Calculated properties

F_O in low-density a-InGaZnO4 (4.75 g/cm³), charge: +1, species: fluoride, F neighbors: In 2.17 Å, In 2.17 Å by r2SCAN (remark: a learned potential made the glass) => highest harmonic LVM wavenumber of the defect in a rigid host 360 cm-1, Bader charge q_Bader of that F -0.79 e